Crystal; Space group; System; Theory; Remark; Result
amorphous Si3N4 with 4.3 NH2 and 4.3 NH per nm²; -; isopropanol adsorbed, 1.16 nm² cell; r2SCAN+rVV10; "one patch of a glass that a learned potential made; the slab has a lower form"; "shortest adsorbate–surface H–N distance (H of the adsorbate, N of the surface) 1.92 Å; shortest adsorbate–surface O–H distance (O of the adsorbate, H of the surface) 1.97 Å; net charge of the adsorbed molecule by Bader charge analysis -0.03 e"
6.25 cat.% Y-doped tetragonal HfO2 (P42/nmc) with 1.56% compensating plus 3.12% uncompensated vacancies on the O sites; -; fully relaxed, single Hf30Y2O61 SQS; r2SCAN+rVV10; -; theoretical density 10.234 g/cm³
amorphous Al2O3 surface with an F coverage of 7.2 nm⁻²; -; reaction Al* + 3 F* + 2 Zn(C2H5)2(g) → Al vacancy + AlF(C2H5)2(g) + 2 ZnF(C2H5)(g) at a top Al atom (originally bonded to 2 O and 2 F), 1.11 nm² surface cell; ωB97M-V//r2SCAN+rVV10; "r2SCAN+rVV10 missed its lab check on which materials etch; one patch of a glass that a learned potential made; the surface is metastable, as it has a lower form"; ΔE_rxn per atom removed (overall reaction) 4.51 eV
CH3F on Co(0001); -; -; rev-vdW-DF2; this method missed its lab check; "adsorbate binding energy (negative = attractive) -0.22 eV; formation energy relative to CH4(g), HF(g) and H2(g) 0.89 eV"
the gas-phase dissociative electron attachment e⁻ + BCl2(OSiH3) → BCl2 + SiH3O⁻; -; -; r2SCAN-D4//ωB97X-D3(BJ); not checked against measurements; minimum energy thermochemically required for the reaction at 0 K 2.97 eV
dissociative (e,2e) reaction of gas-phase HfClBr3 leading to neutral HfBr3 and the Cl⁺ ion; -; -; B2GP-PLYP-D3(BJ)//ωB97X-D3(BJ); not checked against measurements; minimum energy thermochemically required for the reaction at 0 K 18.15 eV
wurtzite AlN; P63mc; Sb on N's site, in its lowest form at each charge; DD-r2SCAN; not checked against measurements; "V_rel (q = +1, EF = VBM) 22.3 Å3; V_rel (q = +1, EF = CBM) 29.3 Å3; strain derivative of the defect formation energy, dE_f/dε, for biaxial tension in the (001) plane, q = +1, EF at the VBM -471 meV/%; formation energy change per unit tensile strain under [100] uniaxial stress, q = +1, EF at the valence band maximum -168 meV/%"
the aqueous cleavage of the Nb-N bond of NbO(OH)2-NHNbO(OH)2 (a cluster model of the oxidised surface of a nitride of Nb) by HF; -; 3 further explicit waters, etchant at 1 mol/L, a path on which the metal first binds the new group; LC-ωPBE-D3(BJ)/SMD//B3LYP-D4; "this method missed its lab check; in ωB97M-V/SMD it lies below a neighboring minimum, so is no barrier from that side; the vibrations don't confirm a saddle; includes the metal's uptake of water; the metal may hold too few waters; forms with a further bridge, which can be much lower, were left out"; Gibbs free energy of the first transition state (Nb-F bond formation and H transfer) relative to the separated reactants at 25 °C -49.9 kJ/mol
gas-phase dissociation TeHEt → TeEt + H; -; -; PBE0-D3(BJ)//ωB97X-D3(BJ); not checked against measurements; dissociation energy at 0 K 2.65 eV
gaseous GeCl4(NH3); -; name: amminetetrachlorogermanium; ωB97M-V//ωB97X-D3(BJ); -; "Cl 3p character of the excess-electron orbital in the fragmented anion 53 %; Ge 4s character of the excess-electron orbital in the fragmented anion 32 %; Ge 4p character of the excess-electron orbital in the fragmented anion 10 %; RMS orbital radius r_rms of the additional electron in the fragmented negative ion 2.3 Å"
BH3 adsorbed on (CH3)3CN-precovered Mo(110) with 1.7 (CH3)3CN per nm²; -; surface cell area 1.75 nm²; rev-vdW-DF2; -; "net charge of the adsorbed species by Bader analysis -0.75 e; ΔΦ_ads -0.02 eV; harmonic ν_max of the adsorbate 2075 cm-1"
gas-phase reaction MnCp(CO)2(N2) → MnCp(CO)2 + N2; -; -; CCSD(T)//PBE0-D3(BJ); a ground state's spin is unsure; enthalpy of bond dissociation at 298 K 117.2 kJ/mol
an isolated pair of neutral As and Mo atoms; -; lowest electronic state found, spin-unrestricted; scalar-relativistic LDA; unlike r2SCAN's; number of excess majority-spin electrons at a distance of 1.3 Å 1
H_i close to the Si(001)–SiO2 boundary; -; depth 7.1 Å in Si (interface 1), bonded to 2 Si in charge state +1 and to 1 Si in charge state -1; hybrid DFT (HSE06); "one site in one model; shallow levels aren't counted; its depth differs with its charge"; "charge state of lowest formation energy with EF at the silicon valence band edge 1 e; q at EF = E_CBM of Si -1 e"
N-for-O substitution in amorphous In-Ga oxide with 1 In to every 2 Ga; -; at an O site with original Ga–O bond lengths of 1.88, 1.91 and 1.95 Å; DFT (r2SCAN); "a learned potential made the glass; not checked against measurements, and a related check on crystals missed; one site in one model"; (+1/-1) level relative to the valence band maximum 0.98 eV
(100) surface of β-ZrF4 with one ZrF4 unit added; -; ligand transfer F* + Hhfac → hfac* + HF, which hands hfac to the added Zr atom (originally bonded to 6 F), 1.54 nm² surface cell; RPBE//r2SCAN+rVV10; "not checked against measurements; includes a rearrangement after desorption"; E_des of the gaseous product -0.81 eV
substrate-free ultrathin film of anatase-type TiO2 (parent space group I41/amd, (112) orientation, 10 cation layers); -; clean surface; r2SCAN+rVV10; not checked against measurements; "effective coordination number (ECoN) of cation layer 1, counted from the surface (average of the two surfaces) 4.2; effective coordination number (ECoN) of cation layer 2, counted from the surface (average of the two surfaces) 5.9; effective coordination number (ECoN) of cation layer 3, counted from the surface (average of the two surfaces) 6.0; effective coordination number (ECoN) of cation layer 4, counted from the surface (average of the two surfaces) 6.0; effective coordination number (ECoN) of cation layer 5, counted from the surface (average of the two surfaces) 6.0"
amorphous In-Ga-Zn oxide (In:Ga:Zn = 4:1:1); -; "O atom (bonded to 4 In; 3.92 Å from the defect) at an O vacancy holding one H (charge -1; as H on metal; the missing O was bonded to 4 In; nearest metals Ga at 1.7 Å, In at 1.7 Å, In at 1.8 Å, In at 3.2 Å and Zn at 3.6 Å)"; DFT (r2SCAN); "not checked against measurements; a learned potential made the glass; it may ionize in a larger cell; metals trap two of the electrons, and in HSE06 such forms are almost never as stable as charge +1; without the cell's charged background, about 0.2 eV higher per unit of positive charge; with the core hole its sign may differ"; "initial-state O 1s core-level shift (CLS) from the mean O binding energy in the defect-free film 0.25 eV; change in the atom's initial-state O 1s binding energy on introducing the defect 0.17 eV"
free-standing Hf0.5Zr0.5O2 slab (parent phase: antipolar orthorhombic Pbca, orientation: (201), cation layers: 3); -; clean slab, Hf and Zr on alternating planes, indexed to a 10.0 × 5.2 × 5.1 Å bulk cell; HSE06 on r2SCAN+rVV10 geometries; "not checked against measurements; the film left that phase as it relaxed, and what it became depends on the search"; "surface excess energy per unit area relative to the parent crystal, averaged over both sides 1.324 J/m²; ΔE vs. bulk monoclinic (P21/c) 1083.3 meV per cation; size of the vacuum-level shift from one face to the other 0.03 eV"
monoclinic HfO2; P21/c; As on Hf's site, charge -2, spin 1/2, about C1 symmetry, nucleus: O with 3 Hf at 2.04 to 2.14 Å, 2.86 Å from the atom with the most spin; hybrid DFT (HSE06); this charge is never the stable one; "¹⁷O isotropic hyperfine coupling constant -13.4 MHz; ¹⁷O axial hyperfine parameter b with A∥ = a + 2b -1.41 MHz; electric quadrupole interaction constant eQV_zz/h of O-17 0.89 MHz; quadrupole asymmetry parameter 0.88; net spin within the atom's Voronoi cell 0.016 electrons; s-orbital spin population in the atom's PAW sphere 0.001 electrons"
3C-SiC (F-43m) containing 1.8×10²¹ cm⁻³ of substitutional Ge_C (3.7% of the C sublattice); -; neutral dopants in a periodic supercell, undoped r2SCAN lattice parameters, without SOC; HSE06 on r2SCAN geometries; not checked against measurements; root-mean-square matrix element for electron scattering by dopants, multiplied by the cell volume, at wavevector transfer 0.96 Å⁻¹ and 0.89 eV from the band edge 55 eV Å³
atomic F adsorbed on hydroxylated wurtzite ZnO(0001), with 5.6 bridging OH per nm²; -; areal density of adsorbates: 0.92 nm⁻²; r2SCAN+rVV10; "a self-trapped state could be lower; the gap nearly closes, so it's sensitive to the cell and method; the slab has an unscreened polarization field"; d_min(F_ads-Zn_surf) 2.14 Å
cyclo[C(C(CH2)2)CCHC(CH3)CHCH]* + O* → cyclo[C(C(CH)(CH2))CCHC(CH3)CHCH]* + OH* on Ru(10-15); -; -; harmonic transition-state theory on rev-vdW-DF2; this method missed its lab check on barriers; "log10 of the forward reaction rate per site in s⁻¹ at unit coverages and 200 °C -0.1; log10 of the forward reaction rate per site in s⁻¹ at unit coverages and 300 °C 2.2; log10 of the forward reaction rate per site in s⁻¹ at unit coverages and 400 °C 3.9; log10 kb (s⁻¹ per site, unit coverages) at 300 °C 2.0"
CHCO(ads) on O-precovered Rh(111) with an O areal density of 6.0 × 10^14 cm⁻²; -; surface cell area 1.01 nm²; RPBE//rev-vdW-DF2; the same calculation in rev-vdW-DF2 missed its lab check on clean surfaces; "formation energy relative to CH4(g), H2O(g) and H2(g) 3.94 eV; adsorption energy relative to that on the clean surface (positive = destabilized) 0.68 eV"
HCl/GaP(110) adsorption system with a bare substrate; -; coverage 0.80 per nm², reacted: split into Cl (on Ga) and H (on P), 1 Cl-H bond opened; r2SCAN+rVV10; "this method missed its lab check; other products may be lower"; energy of reactive adsorption from the gas phase, negative for exothermic adsorption -1.40 eV
the aqueous cleavage of the Nb-O bond of NbO(OH)2-ONbO(OH)2 (a cluster model of Nb2O5) by H2O2 (keeping its O-O bond); -; 3 further explicit waters, etchant at 1 mol/L, a path on which the metal first binds the new group; ωB97M-V/SMD//B3LYP-D4; "this method missed its lab check; in ωB97M-V/SMD it lies below a neighboring minimum, so is no barrier from that side; includes the metal's uptake of water; the metal may hold too few waters; forms with a further bridge, which can be much lower, were left out"; "ΔG_TS1 relative to the sum of the isolated reactants (Nb–O bond making, T = 25 °C) -5.2 kJ/mol; G_rel of TS3 (Nb–O formation + H transfer, 25 °C, zero at isolated reactants) -21.2 kJ/mol"
zinc-blende InAs; F-43m; Er on In's site; hybrid DFT (HSE06); this method missed its lab check; only stable charge state 0.00 e
amorphous In-Zn-O with In:Zn = 1:3; -; "O atom (bonded to 4 Zn; 2.65 Å from the defect) at interstitial H (charge -1; as a hydroxyl; nearest metals Zn at 2.2 Å, In at 2.4 Å, Zn at 2.5 Å, In at 2.6 Å and Zn at 2.6 Å)"; HSE06 on r2SCAN geometries; "such values missed their lab check; a learned potential made the glass; it may ionize in a larger cell; metals trap two of the electrons, and in HSE06 such forms are almost never as stable as charge +1; includes a lasting rearrangement of the glass"; C_Q(¹⁷O) 1.22 MHz
clean TiN(100) surface; -; "reaction Ru(dmbd)(CO)3 → Ru(dmbd)(CO)2* + CO* (Ru(dmbd)(CO)3 = tricarbonyl(2,3-dimethylbutadiene)ruthenium) at a full inhibitor layer of ethanol (bound by EtOH → C2H5O* + ½ H2; 6.7 per nm²), less one molecule per cell,, 1.78 nm² supercell"; rev-vdW-DF2//r2SCAN+rVV10; "not checked against measurements; its electronic state is in doubt"; activation barrier relative to the adsorbed state 2.14 eV
monoclinic IGZO; P2/m, #10; V_Zn-H_i complex, Ga and Zn ordered in rows, charge 0, spin 1/2, about C1 symmetry, nucleus: Ga with 5 O at 1.87 to 2.11 Å, 1.89 Å from the atom with the most spin; DD-PBE0 on HSE06 geometries; this charge is never the stable one; "nuclear quadrupole coupling constant (NQCC) of gallium-69 -12.9 MHz; net spin within the atom's Voronoi cell -0.011 electrons"
H-saturated Si0.5Ge0.5(100)-(2×1) with one H per dimerized surface atom; -; "band of the umbrella of CH3 bonded to N (mixed with the antisymmetric deformation of CH3 bonded to N; 7 modes per cell) at the reacting site after the step Si-H* + Hf(NMe2)4 → Si-Hf(NMe2)3* + HNMe2, cell area 1.2 nm²"; r2SCAN+rVV10; "not checked against measurements; this method's intensities are noisy on Si and Ge, and weak ones by twofold or more; one random arrangement of the alloy; the product may have lower forms"; out-of-plane IR intensity per cell 6.3 km/mol
amorphous SiO2 surface bearing 4.1 OH groups per nm²; -; "reaction Mo(CO)6 → Mo(CO)5* + CO at a full inhibitor layer of 2,2,6,6-tetramethyl-3,5-heptanedione (enol) (bound by Hthd + OH* → C11H19O2* + H2O; 1.4 per nm²), 1.45 nm² supercell"; optB88-vdW//r2SCAN+rVV10; "not checked against measurements; one patch of a glass that a learned potential made; the reference layer relaxed to a lower form; the slab has a lower form"; ΔE_rxn (separated reactants → adsorbed products) 0.50 eV